Crystal	Space group	Case	Theory	Remark	Calculated band gap [eV]	experimental value
ordered In₀.₄Ga₀.₂Al₀.₄Sb	No. 44	-	HSE	-	1.0	-
NaSr₂NSe	No. 123	-	r²SCAN	-	0.3	-
zinc-blende Si₀.₅Ge₀.₅	-	+0.75% uniaxial deformation along [110]	HSE	-	1.0	Si0.5Ge0.5 (alloy, amorphous): optical gap 1.45 eV (film, hydrogenated a-Si,Ge:H, about 50 at.% Ge, glow discharge, Tauc plot)
MnCu2Ga	Fm-3m	-	WC	-	0.0	-
CaZnAl	No. 12	-	WC	-	0.0	-
As₄Se₃ (tetraarsenic triselenide)	No. 166	at 1.5 gigapascals	r²SCAN+rVV10	-	0.0	-
Mg₂TiGeSe₆	No. 146	-	r²SCAN	doubtful: the gap is so narrow that the bands may be crossed or inverted	0.0	-
ZrSn₂S₃Se₃	No. 156	biaxially strained by +0.5% in the (0001) plane	HSE06+D3(BJ)	-	1.1	-